{"compound": "PtSi(011) (Si termination, axes b < a < c) with an OH adlayer", "system": "supercell area of 1.58 nm²", "method": "optB88-vdW//rev-vdW-DF2", "remark": "not checked against measurements; lies above a mixture of thinner and denser layers in rev-vdW-DF2", "average formation energy per adsorbate at a coverage of 2.5 nm⁻², relative to gas-phase H2O and H2 [eV]": -1.55}
{"compound": "pristine p(2×2)-reconstructed Ge(100) with buckled dimers", "system": "C atom (bonded to H, N and C; one of 2 alike) of intact adsorbed pyridine, θ = 0.78 nm⁻²", "method": "r²SCAN on r²SCAN+rVV10 geometries", "remark": "less sure, as electrons probably drifted into a level that the hole pulls down", "Bader charge on C in the core-hole state, including the charge of the hole [e]": -0.75, "adsorbate Bader electron gain in the core-hole state (overstates charge transfer)": 0.57}
{"compound": "anatase TiO2 with 1 Ti replaced by Si in a supercell of 16 formula units", "system": "P-4m2, cell relaxed at zero pressure", "method": "DFT (LDA)", "remark": "not checked against measurements", "computed E_g [eV]": 1.94}
{"compound": "gas-phase ion-pair formation e⁻ + B(CH2Ph)Cl2 → B(CH2Ph)Cl⁺ (rearranged) + Cl⁻ + e⁻", "method": "ωB97M-V//ωB97X-D3(BJ)", "remark": "not checked against measurements", "thermochemical onset at 0 K [eV]": 7.81}